Computed values

luzonite Ga0.75Al0.25As, Na_{Al}, ordered alloy, chemical potentials referenced to the elemental phases / DFT-HSE06 (remark: not checked against measurements) / ΔHf (EF = E_VBM + Eg/2): 2.68 eV / favoured charge state with the Fermi energy at the middle of the band gap: -2 e / energy of formation for net charge 0 with the electron chemical potential at the VBM: 3.30 eV / energy of formation for net charge -1 with the electron chemical potential at the VBM: 3.61 eV / energy of formation for net charge -2 with the electron chemical potential at the VBM: 4.35 eV
tetragonal ordered In0.5Al0.5P [No. 115], La_{In}, Δμi = 0 for all elements, relative to the elemental phases / DFT-HSE06 (remark: a hybrid suits this metal reservoir poorly; not checked against measurements) / ΔHf (EF = E_VBM + Eg/2): -0.67 eV / favoured charge state with the Fermi energy at the middle of the band gap: 0.00 e / energy of formation for net charge 0 with the electron chemical potential at the VBM: -0.67 eV
cubic ordered Ga0.25Al0.75P [No. 215], Se_{P}, ordered alloy, chemical potentials referenced to the elemental phases / rev-vdW-DF2 with HSE06 band edges (remark: not checked against measurements) / ΔHf (EF = E_VBM + Eg/2): -0.19 eV / favoured charge state with the Fermi energy at the middle of the band gap: 1 e
orthorhombic Si2CN4 (silicon carbodiimide nitride) [No. 41], Fe_{C}, Δμi = 0 for all elements, relative to the elemental phases / r2SCAN with HSE06 band edges (remark: not converged with the cell's size; not checked against measurements) / ΔHf (EF = E_VBM + Eg/2): 3.98 eV / favoured charge state with the Fermi energy at the middle of the band gap: 0.00 e
cubic ordered ZnSe0.25S0.75 [No. 215], Ta_{i}, ordered alloy, chemical potentials referenced to the elemental phases / DFT-HSE06 (remark: a lower state may be missing; a hybrid suits this metal reservoir poorly; not checked against measurements) / ΔHf (EF = E_VBM + Eg/2): 3.73 eV / favoured charge state with the Fermi energy at the middle of the band gap: 2 e / energy of formation for net charge +3 with the electron chemical potential at the VBM: 0.05 eV / energy of formation for net charge +2 with the electron chemical potential at the VBM: 0.69 eV / energy of formation for net charge +1 with the electron chemical potential at the VBM: 2.89 eV / energy of formation for net charge -1 with the electron chemical potential at the VBM: 8.15 eV
cubic ordered In0.25Al0.75As [No. 215], B_{As}, ordered alloy, chemical potentials referenced to the elemental phases / DFT-HSE06 (remark: not checked against measurements) / ΔHf (EF = E_VBM + Eg/2): 3.03 eV / favoured charge state with the Fermi energy at the middle of the band gap: -2 e / energy of formation for net charge 0 with the electron chemical potential at the VBM: 4.03 eV / energy of formation for net charge -2 with the electron chemical potential at the VBM: 5.18 eV
cubic ordered Mg0.125Zn0.875Se [No. 216], Pb_{Zn}, ordered alloy, Wyckoff 4b, NN: 4 Se, d_avg = 2.47 Å, Δμi = 0 vs. pure elements / rev-vdW-DF2 with HSE06 band edges (remark: not checked against measurements) / ΔHf (EF = E_VBM + Eg/2): 1.70 eV / favoured charge state with the Fermi energy at the middle of the band gap: 0.00 e
cubic ordered AlSb0.75As0.25 [No. 215], Cr_{Al}, ordered alloy, chemical potentials referenced to the elemental phases / DFT-HSE06 (remark: a hybrid suits this metal reservoir poorly; not checked against measurements) / ΔHf (EF = E_VBM + Eg/2): 1.45 eV / favoured charge state with the Fermi energy at the middle of the band gap: -1 e / energy of formation for net charge 0 with the electron chemical potential at the VBM: 1.46 eV / energy of formation for net charge -1 with the electron chemical potential at the VBM: 2.16 eV
cubic ordered AlSb0.125As0.875 [No. 216], Cr_{i}, ordered alloy, chemical potentials referenced to the elemental phases / rev-vdW-DF2 with HSE06 band edges (remark: a lower state may be missing; not checked against measurements) / ΔHf (EF = E_VBM + Eg/2): 1.99 eV / favoured charge state with the Fermi energy at the middle of the band gap: 1 e
ordered Hf0.5Zr0.5O2 [No. 4], Be_{Hf}, ordered alloy, chemical potentials referenced to the elemental phases / DFT-HSE06 (remark: a hybrid suits this metal reservoir poorly; not checked against measurements) / ΔHf (EF = E_VBM + Eg/2): 5.60 eV / favoured charge state with the Fermi energy at the middle of the band gap: -2 e / energy of formation for net charge 0 with the electron chemical potential at the VBM: 8.13 eV / energy of formation for net charge -2 with the electron chemical potential at the VBM: 11.33 eV
ferroelectric LiTaO3 [R3c], Pd on Li's site, with the pure elements as reservoirs / rev-vdW-DF2 with HSE06 band edges (remark: not checked against measurements) / ΔHf (EF = E_VBM + Eg/2): 4.91 eV / favoured charge state with the Fermi energy at the middle of the band gap: 1 e
tetragonal ordered Mg0.5Zn0.5Se [No. 115], Er_{Zn}, ordered alloy, chemical potentials referenced to the elemental phases / rev-vdW-DF2 with HSE06 band edges (remark: the guest's 4f shell is frozen; not checked against measurements) / ΔHf (EF = E_VBM + Eg/2): -1.74 eV / favoured charge state with the Fermi energy at the middle of the band gap: 1 e
rhombohedral diantimony tritelluride [No. 166], Pt_{i}, Δμi = 0 for all elements, relative to the elemental phases / rev-vdW-DF2 with HSE06 band edges (remark: an unsure finite-size correction; a lower state may be missing; not checked against measurements) / ΔHf (EF = E_VBM + Eg/2): 0.69 eV / favoured charge state with the Fermi energy at the middle of the band gap: 0.00 e
triclinic ordered GeSe0.75S0.25 [No. 2], Sb_{S}, ordered alloy, chemical potentials referenced to the elemental phases / rev-vdW-DF2 with HSE06 band edges (remark: not checked against measurements) / ΔHf (EF = E_VBM + Eg/2): 1.44 eV / favoured charge state with the Fermi energy at the middle of the band gap: -1 e
triclinic ordered GeSe0.25S0.75 [No. 2], Ca_{Ge}, ordered alloy, Wyckoff site 2i with 3 S neighbors at an average distance of 2.44 Å, chemical potentials of the pure elements / r2SCAN+rVV10 with HSE06 band edges (remark: not checked against measurements) / ΔHf (EF = E_VBM + Eg/2): -3.80 eV / favoured charge state with the Fermi energy at the middle of the band gap: 0.00 e
ceria (CeO2), gold replacing cerium, each chemical potential set to the energy per atom of the pure element / r2SCAN with HSE06 band edges (remark: not checked against measurements) / ΔHf (EF = E_VBM + Eg/2): 12.53 eV / favoured charge state with the Fermi energy at the middle of the band gap: -1 e
galena (PbS) [Fm-3m], O on S's site, with the pure elements as reservoirs / rev-vdW-DF2 with HSE06 band edges (remark: not checked against measurements) / ΔHf (EF = E_VBM + Eg/2): -0.48 eV / favoured charge state with the Fermi energy at the middle of the band gap: 0.00 e
cubic ordered Ga0.75Al0.25P [No. 215], F_{P}, ordered alloy, chemical potentials referenced to the elemental phases / r2SCAN with HSE06 band edges (remark: not checked against measurements) / ΔHf (EF = E_VBM + Eg/2): -1.02 eV / favoured charge state with the Fermi energy at the middle of the band gap: 0.00 e
α-diarsenic tritelluride [No. 12], Mn_{As}, 4i lattice site bonded to 6 Te, mean bond length 2.88 Å, formation energies referenced to the elements in their standard phases / r2SCAN+rVV10 with HSE06 band edges (remark: not checked against measurements) / ΔHf (EF = E_VBM + Eg/2): -1.03 eV / favoured charge state with the Fermi energy at the middle of the band gap: 0.00 e
Bi3SbTe6 [R-3m], Ge on Te's site, an ordered alloy, on the 6c site with 3 Bi neighbours at a mean 3.07 Å, in the growth that favours it most, with chemical potentials relative to the elements of 0 eV for Ge and -0.22 eV for Te / r2SCAN+rVV10 with HSE06 band edges (remark: not checked against measurements) / ΔHf (EF = E_VBM + Eg/2): 1.48 eV
tetragonal ordered Ga0.5Al0.5Sb [No. 115], Sr_{Al}, ordered alloy, chemical potentials referenced to the elemental phases / r2SCAN+rVV10 with HSE06 band edges (remark: not converged with the cell's size; not checked against measurements) / ΔHf (EF = E_VBM + Eg/2): 0.72 eV / favoured charge state with the Fermi energy at the middle of the band gap: -1 e
monoclinic Al3N4Y [No. 8], Mn_{Al}, atomically ordered alloy, substitution at the 2a Wyckoff site, 4 neighbouring N atoms, average site–N distance 1.95 Å, atoms exchanged with the pure elements / rev-vdW-DF2 with HSE06 band edges (remark: not checked against measurements) / ΔHf (EF = E_VBM + Eg/2): 2.74 eV / favoured charge state with the Fermi energy at the middle of the band gap: 0.00 e
BiSbTe3 [P2/m], Pt on Sb's site, an ordered alloy, with the pure elements as reservoirs / DFT-HSE06 (remark: an unsure finite-size correction; a hybrid suits this metal reservoir poorly; not checked against measurements) / ΔHf (EF = E_VBM + Eg/2): 0.03 eV / favoured charge state with the Fermi energy at the middle of the band gap: 1 e / energy of formation for net charge +1 with the electron chemical potential at the VBM: -0.29 eV / energy of formation for net charge -1 with the electron chemical potential at the VBM: 0.40 eV
monoclinic Al7BN8 [No. 8], Ir_{Al}, ordered alloy, Wyckoff position 4b coordinated by 4 N atoms at 1.90 Å on average, in the growth limit that minimizes the defect formation energy, with Ir and Al chemical potentials of 0 and -2.23 eV referenced to the pure elements / r2SCAN with HSE06 band edges (remark: the host itself is unstable; the chemical potentials are unsure; not checked against measurements) / ΔHf (EF = E_VBM + Eg/2): 4.80 eV